First-principles data

compound & symmetry & case & functional & remark & result \\
\hline
ScB2 (scandium diboride) & - & slab model of the (11-20) surface, roughly 8 Å in thickness, outermost Sc sites occupied by Y & PBEsol & doubtful & DOS within ~0.2 eV of EF 0.392 states/eV per atom \\
tetragonal BaCuNiAs2 & No. 119 & - & PBE & - & formation energy from the elements -0.57 eV/atom \\
tetragonal In2AlNSb2(1 0 0) surface & No. 119 & 8.2 Å thick & LDA & - & DOS within ~0.2 eV of EF 0.166 states/eV per atom \\
hexagonal MnCo(11-20) surface & No. 187 & 6.1 Å thick & SevenNet-0 (machine-learned potential) & - & surface energy per unit area 2.20 J m-2 \\